Simulation summary

compound & space group & system & theory & remark & result \\
\hline
Ti2Al5 & I4/mmm & V substituting for Ti, 1 in 10 & r2SCAN & - & lattice constant a 2.821 Å; c lattice constant 28.26 Å; avg. dopant–NN distance (12 neighbors) 2.818 Å; atomic volume change ΔΩ/Ω$_{0}$ -0.740 % \\
Fe7Pt & Im-3m & neutral N interstitial, 32-atom cell & PBEsol & - & DOS within ~0.4 eV of E$_{F}$ 0.843 states/eV per atom; spin polarization ratio near the Fermi energy -18.41 %; total magnetic moment per cell 71.56 μ_B; maximum local spin moment 2.643 μ_B \\
Mg2SnSiN4 & P2221 & neutral Sn vacancy, 32-atom cell, from the pure elements & r²SCAN+D3(BJ) & doubtful: it includes the strain energy of another functional's geometry & E$_{f}$ 7.56 eV \\
V$_{2}$Mo$_{2}$S$_{3}$Se$_{5}$ & Pm & - & rVV10 & - & DOS within ~0.4 eV of E$_{F}$ 0.580 states/eV per atom \\